Calculated properties

[r2SCAN ΔSCF on r2SCAN+rVV10 geometries] Ir(111) (clean surface), surface Ir atom (bonded to H and 9 Ir; level with the adsorbate-free surface's top heavy atom; one of 2 alike) beside the adsorbed product of the step NMe2* → MeN=CH2* + H* (earlier: NMe2 is adsorbed alone), θ = 0.98 nm⁻² (remark: its lab check passed, but had no case like this; the product may have lower forms): Ir 4f7/2 binding energy (referenced to the Fermi level, calibrated to one measured line) = 60.26 eV, Ir 4f7/2 chemical shift referenced to the substrate's own Ir 4f7/2 line = -0.54 eV, initial-state contribution to the Ir 4f7/2 core-level shift relative to the substrate peak = -0.54 eV, Ir 4f7/2 final-state shift vs. the substrate line = 0.00 eV